Ca1 Ga4 Sr1 (#71); r²SCAN; calculated band gap 0.00 eV
Cu1 In1 Se4 Y2 (#63); r2SCAN+rVV10; elastic constant (C11) 102 GPa; elastic constant (C12) 36.5 GPa; elastic constant (C13) 27.0 GPa; elastic constant (C22) 75.8 GPa; elastic constant (C23) 39.2 GPa; elastic constant (C33) 90.7 GPa